Computed values

a mean-field microkinetic model on optB88-vdW//rev-vdW-DF2 (worse than guessing on published processes) predicts that thermal Rh ALD (precursor: Rh(COD)Cp, reactant: (CH3)3CNH2, substrate: Rh(111)) (doses: 10 Pa for 2 s then 100 Pa for 10 s, with 5 s purges, cod: 1,5-cyclooctadiene) (remark: this model missed its lab check; the model has no sink for the precursor's carbon, so any that stays limits growth; no growth of Rh, with solid C favoured; that may be false, as this functional puts deposition too far uphill) has a net areal density of Rh atoms added per cycle at 100 °C of 0.00 atoms/nm², a net areal density of Rh atoms added per cycle at 200 °C of 0.00 atoms/nm², a net areal density of Rh atoms added per cycle at 300 °C of 0.00 atoms/nm² and a net areal density of Rh atoms added per cycle at 400 °C of 0.00 atoms/nm².